With r2SCAN meta-GGA, we obtain for NdLa₂K₃O₆ in #12 an electron density of states mass of 1.7 m_e, an effective density of conduction states at 300 K of 5.8e+19 per cm³, a distance to the next conduction band of 0.46 eV, a hole mass of 3.9 m_e, a hole density of states mass of 9.0 m_e and an effective density of valence states at 300 K of 6.7e+20 per cm³.
Calculations on VMnNaO₄ in #63 with r²SCAN+U yield an electron density of states mass of 11 m_e, an effective density of conduction states at 300 K of 9.6e+20 per cm³, a distance to the next conduction band of its spin of 0.00 eV, a hole mass of 26 m_e, a hole density of states mass of 32 m_e and an effective density of valence states at 300 K of 4.6e+21 per cm³.
Calculations on AuRb₂As in #63 with r²SCAN+rVV10 yield an electron density of states mass of 0.42 m_e, an effective density of conduction states at 300 K of 6.8e+18 per cm³, a distance to the next conduction band of 0.39 eV, a hole mass of 2.1 m_e, a hole density of states mass of 2.0 m_e and an effective density of valence states at 300 K of 6.9e+19 per cm³.
Calculations on Na₃Dy₂B₃O₉ in #38 with r2SCAN meta-GGA yield an electron density of states mass of 0.54 m_e, an effective density of conduction states at 300 K of 9.9e+18 per cm³, a distance to the next conduction band of 1.75 eV, a hole mass of 2.7 m_e, a hole density of states mass of 2.9 m_e and an effective density of valence states at 300 K of 1.2e+20 per cm³.
With r2SCAN meta-GGA, we obtain for AuRb₂H₃ in #15 an electron density of states mass of 0.53 m_e, an effective density of conduction states at 300 K of 9.7e+18 per cm³, a distance to the next conduction band of 1.61 eV, a hole mass of 2.5 m_e, a hole density of states mass of 6.7 m_e and an effective density of valence states at 300 K of 4.4e+20 per cm³.
Calculations on C₁₈H₁₃Cl₂NO₃ in #2 with r²SCAN+rVV10 yield an electron density of states mass of 5.2 m_e, an effective density of conduction states at 300 K of 3e+20 per cm³, a distance to the next conduction band of 0.05 eV, a hole mass of 18 m_e, a hole density of states mass of 10 m_e and an effective density of valence states at 300 K of 8.4e+20 per cm³.
Calculations on PON₉ in #14 with r²SCAN+rVV10 yield an electron density of states mass of 6.6 m_e, an effective density of conduction states at 300 K of 4.2e+20 per cm³, a distance to the next conduction band of 0.00 eV, a hole mass of 10 m_e, a hole density of states mass of 13 m_e and an effective density of valence states at 300 K of 1.1e+21 per cm³.
With r2SCAN meta-GGA, we obtain for Ca₂O₂F₂ in #12 an electron density of states mass of 2.8 m_e, an effective density of conduction states at 300 K of 1.2e+20 per cm³, a distance to the next conduction band of 1.69 eV, a hole mass of 2.1 m_e, a hole density of states mass of 4.3 m_e and an effective density of valence states at 300 K of 2.2e+20 per cm³.
With r²SCAN+U, we obtain for Ba4CoRe2O12 in R-3m an electron density of states mass of 1.9 m_e, an effective density of conduction states at 300 K of 6.4e+19 per cm³, a distance to the next conduction band of its spin of 0.09 eV, a distance to the conduction bottom of the other spin of 0.08 eV, a hole mass of 3.7 m_e and a hole density of states mass of 6.2 m_e.
Calculations on Fr2RbPdF6 in I4/mmm with r2SCAN meta-GGA yield an electron density of states mass of 18 m_e, an effective density of conduction states at 300 K of 1.8e+21 per cm³, a distance to the next conduction band of its spin of 0.50 eV, a hole density of states mass of 27 m_e, an effective density of valence states at 300 K of 3.5e+21 per cm³ and a distance to the next valence band of its spin of 1.15 eV.
Calculations on BaO in P63/mmc with r2SCAN meta-GGA yield an electron density of states mass of 1.4 m_e, an effective density of conduction states at 300 K of 4.2e+19 per cm³, a distance to the next conduction band of 0.00 eV, a hole mass of 4.1 m_e, a hole density of states mass of 9.2 m_e and an effective density of valence states at 300 K of 7e+20 per cm³.
Calculations on Sr₃S₂I₂ in #12 with r²SCAN+rVV10 yield an electron density of states mass of 0.72 m_e, an effective density of conduction states at 300 K of 1.5e+19 per cm³, a distance to the next conduction band of 1.29 eV, a hole mass of 1.5 m_e, a hole density of states mass of 1.6 m_e and an effective density of valence states at 300 K of 5.1e+19 per cm³.
Calculations on silica in #12 with r2SCAN meta-GGA yield an electron density of states mass of 0.64 m_e, an effective density of conduction states at 300 K of 1.3e+19 per cm³, a distance to the next conduction band of 1.48 eV, a hole mass of 11 m_e, a hole density of states mass of 11 m_e and an effective density of valence states at 300 K of 9.4e+20 per cm³.
Calculations on SrNpO₈Se₂ in #2 with r2SCAN meta-GGA yield an electron density of states mass of 17 m_e, an effective density of conduction states at 300 K of 1.8e+21 per cm³, a distance to the next conduction band of its spin of 0.05 eV, a hole density of states mass of 31 m_e, an effective density of valence states at 300 K of 4.3e+21 per cm³ and a distance to the next valence band of its spin of 0.44 eV.
Calculations on C₁₄H₁₅N₃O in #4 with r²SCAN+rVV10 yield an electron density of states mass of 2.0 m_e, an effective density of conduction states at 300 K of 7.1e+19 per cm³, a distance to the next conduction band of 0.00 eV, a hole mass of 5.0 m_e, a hole density of states mass of 6.0 m_e and an effective density of valence states at 300 K of 3.7e+20 per cm³.
Calculations on AgNa₅As₂ in #194 with r²SCAN+rVV10 yield an electron density of states mass of 0.22 m_e, an effective density of conduction states at 300 K of 2.6e+18 per cm³, a distance to the next conduction band of 0.35 eV, a hole mass of 1.6 m_e, a hole density of states mass of 2.8 m_e and an effective density of valence states at 300 K of 1.2e+20 per cm³.
Calculations on Ta₂Ce₅O₁₂ in #12 with r²SCAN+U yield an electron density of states mass of 5.0 m_e, an effective density of conduction states at 300 K of 2.8e+20 per cm³, a distance to the next conduction band of its spin of 0.26 eV, a hole density of states mass of 19 m_e, an effective density of valence states at 300 K of 2.1e+21 per cm³ and a distance to the next valence band of its spin of 0.00 eV.
With r²SCAN+U, we obtain for MnGdTeO₆ in #15 an electron density of states mass of 2.3 m_e, an effective density of conduction states at 300 K of 8.7e+19 per cm³, a distance to the next conduction band of its spin of 0.01 eV, a distance to the conduction bottom of the other spin of 1.10 eV, a hole mass of 2.7 m_e and a hole density of states mass of 1.9 m_e.
Calculations on SrTb2S4 in Pnma with r2SCAN meta-GGA yield an electron density of states mass of 0.61 m_e, an effective density of conduction states at 300 K of 1.2e+19 per cm³, a distance to the next conduction band of 0.26 eV, a hole mass of 0.99 m_e, a hole density of states mass of 1.4 m_e and an effective density of valence states at 300 K of 4.2e+19 per cm³.
Calculations on K3NaSe4 in Immm with r²SCAN+rVV10 yield an electron density of states mass of 1.7 m_e, an effective density of conduction states at 300 K of 5.3e+19 per cm³, a distance to the next conduction band of 0.19 eV, a hole mass of 1.6 m_e, a hole density of states mass of 1.7 m_e and an effective density of valence states at 300 K of 5.4e+19 per cm³.
Calculations on CuCaGe₂O₆ in #15 with r2SCAN meta-GGA yield an electron density of states mass of 5.8 m_e, an effective density of conduction states at 300 K of 3.5e+20 per cm³, a distance to the next conduction band of its spin of 1.15 eV, a hole mass of 4.0 m_e, a hole density of states mass of 4.2 m_e and an effective density of valence states at 300 K of 2.2e+20 per cm³.
With r²SCAN+U+rVV10, we obtain for HfMnCl₆ in #148 an electron density of states mass of 7.9 m_e, an effective density of conduction states at 300 K of 5.6e+20 per cm³, a distance to the next conduction band of its spin of 0.01 eV, a hole mass of 5.2 m_e, a hole density of states mass of 8.3 m_e and an effective density of valence states at 300 K of 6e+20 per cm³.
Calculations on WP₃O₉ in #9 with r²SCAN+U yield an electron density of states mass of 0.32 m_e, an effective density of conduction states at 300 K of 4.6e+18 per cm³, a distance to the next conduction band of its spin of 1.07 eV, a distance to the conduction bottom of the other spin of 0.28 eV, a hole mass of 8.3 m_e and a hole density of states mass of 4.6 m_e.
Calculations on AuNaRb₂F₆ in #87 with r2SCAN meta-GGA yield an electron density of states mass of 12 m_e, an effective density of conduction states at 300 K of 9.9e+20 per cm³, a distance to the next conduction band of 4.05 eV, a hole mass of 7.8 m_e, a hole density of states mass of 21 m_e and an effective density of valence states at 300 K of 2.4e+21 per cm³.